{"compound": "BaMg3Pt2", "space_group": "P6/mmm", "method": "r²SCAN", "E_f [eV per atom]": -0.64}
{"compound": "thallium magnesium bromide (Tl2MgBr4)", "space_group": "I4/mmm, No. 139", "method": "DD-r²SCANH with spin-orbit coupling", "difference between the lowest direct and fundamental band gaps (E_dir − Eg) in DD-r2SCANH [eV]": 0.33}
{"compound": "copper nickel oxide (CuNiO2)", "space_group": "R-3m, No. 166", "method": "r²SCAN", "theoretical VBM–CBM gap [eV]": 0.00, "experiment": "CuNiO2 (phase not stated): band gap 2.4 eV (sol-gel film on p-Si)"}
{"compound": "thallium molybdenum fluoride (TlMo2F7)", "space_group": "I4/mmm, No. 139", "method": "r²SCAN", "net magnetization [μB/atom]": 0.00}
{"compound": "barium chromium protactinium oxide (Ba2CrPaO6)", "space_group": "Fm-3m, No. 225", "method": "r²SCAN", "E_f [eV per atom]": -3.30}
{"compound": "RbZn4SiSb2", "space_group": "P4/mmm, No. 123", "method": "r²SCAN+rVV10", "theoretical VBM–CBM gap [eV]": 0.00}
{"compound": "LiSrP", "space_group": "P63/mmc", "system": "gap: G0W0, wavelength: 589, thickness: 500", "method": "r²SCAN with independent particles and G0W0's gap, where absorption reaches 1 per μm", "remark": "by direct transitions alone, 0.10 eV above the indirect gap", "optical absorption edge taken at α = 1 μm⁻¹ [eV]": 2.64}
{"compound": "Li5CuTl2Pb", "space_group": "Cmmm", "method": "r²SCAN", "net magnetization [μB/atom]": 0.00}
{"compound": "BeP2O6", "space_group": "P6/mcc, No. 192", "method": "HSE", "theoretical minimum vertical gap between the valence and conduction bands [eV]": 7.69}
{"compound": "Lu2PtIn8", "space_group": "P4/mmm", "system": "no spin", "method": "r²SCAN", "theoretical density [g/cm³]": 9.53, "cohesive energy per atom [eV per atom]": 3.51, "total DOS at the Fermi energy [per eV per atom]": 0.34}
{"compound": "NaLaCu2P2", "space_group": "P-3m1", "method": "r²SCAN", "net magnetization [μB/atom]": 0.00}
{"compound": "NaF", "space_group": "P63/mmc", "method": "GGA-PBE", "theoretical density [g/cm³]": 2.22, "cohesive energy per atom [eV per atom]": 3.80, "experiment": "NaF (Fm-3m): cohesive energy 761 kJ/mol (heats of formation); NaF (rock salt, Fm-3m): density 2.804 g/cm³ (X-ray density)"}
{"compound": "Y3BO6", "space_group": "Cmc21", "method": "a learned potential", "MLIP-relaxed energy of the most stable alternative polymorph from a structure search relative to the MLIP-relaxed crystal [meV per atom]": 7}
{"compound": "sodium tantalum selenide (Na2Ta3Se9)", "space_group": "Pm, No. 6", "system": "non-spin-polarized", "method": "r²SCAN", "E_f [eV per atom]": -0.87}
{"compound": "ZrNTe", "space_group": "P4/nmm, No. 129", "method": "r²SCAN+rVV10", "total DOS at the Fermi energy [per eV per atom]": 0.254}
{"compound": "Y2O2(SO4)", "space_group": "C2/c, No. 15", "method": "r²SCAN", "V/N [A^3/atom]": 11.8}
{"compound": "Sn4SF6", "space_group": "R3, No. 146", "method": "rev-vdW-DF2", "theoretical density [g/cm³]": 4.82, "energy relative to competing phases [meV per atom]": 43}
{"compound": "cesium strontium chromium fluoride (CsSr2Cr2F11)", "space_group": "I4/mmm, No. 139", "method": "r²SCAN+U", "maximum local magnetic moment [Bohr magnetons]": 2.37, "Js [T]": 0.00, "ferromagnetic stabilization energy relative to the lowest competing magnetic order [meV per magnetic atom]": -10}
{"compound": "uranium tantalum nitride (UTaN3)", "space_group": "Cmcm, No. 63", "method": "r²SCAN", "net magnetization [μB/atom]": 0.00}
{"compound": "NiB2S2", "space_group": "P3m1, No. 156", "method": "GGA-PBE", "V/N [A^3/atom]": 11.5}
{"compound": "AgZrIO6", "space_group": "P312, No. 149", "method": "HSE06+D3", "E_f [eV per atom]": -1.06}
{"compound": "TaRu3B", "space_group": "Pm-3m", "method": "r²SCAN", "V/N [A^3/atom]": 13.2}
{"compound": "strontium copper iron sulfide (SrCuFeS3)", "space_group": "Cmcm, No. 63", "method": "r²SCAN", "E_f [eV per atom]": -1.05}
{"compound": "SrGe2", "space_group": "Cmmm", "method": "r²SCAN", "E_f [eV per atom]": -0.52}